Computed values

formula & space group & functional & Im ε_inter at ħω = 0.5 eV & Im ε_inter at ħω = 0.75 eV & Im ε_inter at ħω = 1 eV & Im ε_inter at ħω = 1.25 eV & Im ε_inter at ħω = 1.5 eV & Im ε_inter at ħω = 2 eV \\
\hline
Sc-Pd-Sn compound ScPdSn & #190 & r2SCAN & 21 & 18 & 35 & 29 & 26 & 24 \\